First-principles data

Task: estimate the PET-MAD-S 1.6 (machine-learned potential) result for PtPdAu2 [P2/m] (under uniaxial strain of +1.5% in the [100] direction).
Answer: V/N 16.3 Å^3/atom

Q: What does DFT (PBE) give for Ta3Co8Al [R3m]?
A: The V/N is 12.5 Å^3/atom.

Q: What does DFT (PBE) give for NiSiAs [F-43m]?
A: The V/N is 15.6 Å^3/atom.

Q: What does PET-OMat-S (machine-learned potential) give for Be3InPAs2 [P-6m2]?
A: The V/N is 17.2 Å^3/atom.